Calculated properties

Formula & Case & Method & Remark & Ground-state Bader charge of Cl [e] & Bader atomic charge q(Cl) in the core-hole final state, hole charge counted [e] & Increase in the adsorbate's Bader electron population with the core hole (an overestimate of the charge transfer) \\
\hline
amorphous SiO2 with 4.1 Si-CH3 per nm² & Cl atom (bonded to Ta; Cl-Ta 2.25 Å) of intact adsorbed TaCl5, coverage 0.69 per nm² & r2SCAN on r2SCAN+rVV10 geometries & one small patch, and a learned potential made the glass & -0.46 & 0.14 & 0.10 \\
hydroxylated α-Al$_2$O$_3$(0001) slab carrying 15.3 bridging OH groups per square nanometer of surface & Cl atom (in C3H7Cl2Si; bonded to Si; accepting an H bond from O; one of 2 alike) of the adsorbed product of the step O-H* + Si(nPr)Cl3 → O-Si(nPr)Cl2* + HCl, adsorption density 0.73 nm⁻² & r2SCAN on r2SCAN+rVV10 geometries & the product may have lower forms & -0.77 & 0.01 & 0.13 \\